monoclinic Ge2Sb4Se3Te5 [No. 8], isolated sheet, number of layers: 2 by r²SCAN (remark: doubtful: the gap is so narrow that the bands may be crossed or inverted) -> theoretical band gap Eg 0.05 eV
trigonal PtCuSn2 (10-10) [No. 164], 10.6 Å thin film by GGA-PBE -> average DOS within approximately ±0.2 eV of the Fermi level 0.473 states/eV per atom
Ti4Si3Ge [Fmmm], Ta substituting for Ti (site 2 of 2), 1 in 16 by GGA-PBEsol -> average DOS within approximately ±0.4 eV of the Fermi level 0.611 states/eV per atom
LiFeAs [P4/nmm], neutral Li vacancy, 24-atom cell by GGA-PBE -> average DOS within approximately ±0.4 eV of the Fermi level 0.624 states/eV per atom, spin polarization near EF -32.31 %, net spin magnetic moment per cell 3.107 μB, largest local spin magnetic moment μ_spin 0.826 μB